Formula, Case, Theory, Remark, Free energy rise between the two structures that determine the ωB97M-V barrier (25 °C) [kJ/mol]
"In–As bond scission in In(OH)2(H2O)-AsH2, a molecular model of InAs, via acidic hydrolysis with H3O⁺ in water", "no further explicit waters, etchant at 1 mol/L, hydrolysis", B3LYP-D4/C-PCM, "this method missed its lab check; the metal has fewer neighbors than in many solids, so may react far more easily than its film; the metal may hold too few waters; with so few waters the barrier may be far off; ωB97M-V's barriers on metals are below measured ones", 111.5
aqueous-phase silicon–germanium bond oxidation of Si(GeH3)2(OH)-GeH3 (a model cluster for SiGe) with H2O2 as the oxidant and F⁻ present, "3 further explicit waters, etchant at 1 mol/L, its parts already together, multistep oxidation", B3LYP-D4/C-PCM, this method missed its lab check; ωB97M-V's barriers for Ge and SiGe are far above those from measured etch rates, 75.1
aqueous Si–N bond cleavage in Si(NH2)3-N(SiH3)2 (Si3N4 cluster model) by H2O with the assistance of H2SO4, "3 further explicit waters, etchant at 1 mol/L, its parts already together, associative path", B3LYP-D4/C-PCM, "this method missed its lab check; probably overstates the barrier, as another protonated group would leave first; a lower path may exist; ωB97M-V's Si-N barriers are far below those from measured etch rates", 60.7
aqueous HO2⁻ etching step that cleaves the Si-O bond of Si(CH3)2(OH)-OSi(OH)3 (low-k organosilicate cluster model) while keeping the O-O bond of HO2⁻, "3 further explicit waters, etchant at 1 mol/L, associative path", B3LYP-D4/C-PCM, this method missed its lab check, 81.9
oxidation of the Si-Si bond in the SiGe cluster model SiF3-Si(GeH3)3 by aqueous H2O2, "3 further explicit waters, etchant at 1 mol/L, multistep oxidation", B3LYP-D4/C-PCM, this method missed its lab check, 51.9
"Si–Si bond-breaking reaction of NH4⁺/F⁻ with SiH(SiH3)(OH)-SiH3, a cluster model for silicon, in water", "3 further explicit waters, etchant at 1 mol/L, its parts already together, associative path", B3LYP-D4/C-PCM, this method missed its lab check, 83.4
Ge–H bond oxidation in GeH(GeH3)(OH)-H (germanium cluster model) by aqueous H2O2, "3 further explicit waters, etchant at 1 mol/L, multistep oxidation", B3LYP-D4/C-PCM, this method missed its lab check; ωB97M-V's barriers for Ge and SiGe are far above those from measured etch rates, 143.1